Computed values

O6Si2Ti (space group C2/c, no. 15) was studied in HSEsol, where its magnetization M equals 0.0 μ_B/atom.
L12 Pt3Y (space group Pm-3m, no. 221) was studied in DFT (r2SCAN), where its theoretical density equals 16.28 g/cm3, its decomposition energy ΔE_d (compound minus competing phases) equals -59 meV/atom, its atomization energy per atom equals 6.33 eV per atom and its electronic DOS g(E_F) equals 0.72 per eV per atom.
Within r2SCAN+DMFT at 600 K with no U on the anions and a fixed double counting, CuRh2O4 (space group I41/amd) (double counting: fixed, kelvin: 600) is found to have a proportion of states on the magnetic ions at the poorer edge of the DMFT band gap, defined as 0 if the gap is absent or set by a broad band of 0.00 %.
CaIn2Se4 (space group Cccm) was studied in hybrid DFT (HSE06), where its theoretical E_gap equals 2.5 eV.